First-principles data

## CaAg2AlSe4 in I222, No. 23
DFT (PBEsol) results
formation energy per atom: -0.75 eV/atom

## Al8Pb in I4/mmm, No. 139
DFT-LDA results
formation energy per atom: 0.11 eV/atom

## Ag2InF5 in Cmcm
SOGGA results
remark: doubtful: it includes the strain energy of another functional's geometry
formation energy per atom: -1.63 eV/atom

## V2TeSe6 in C2/m, No. 12
r²SCAN+rVV10 results
formation energy per atom: -0.54 eV/atom

## VAg5 in P2/m
SevenNet-0 (machine-learned potential) results
formation energy per atom: 0.20 eV/atom

## CdHgSTe in P3m1, No. 156
WC results
remark: doubtful: it includes the strain energy of another functional's geometry
formation energy per atom: -0.29 eV/atom

## HfZrTi6Ge4 in Amm2, No. 38
optB86b-vdW results
remark: doubtful: it includes the strain energy of another functional's geometry
formation energy per atom: -0.67 eV/atom

## La12Zn3Al in P4/mmm, No. 123
r²SCAN+SOC results
formation energy per atom: -0.12 eV/atom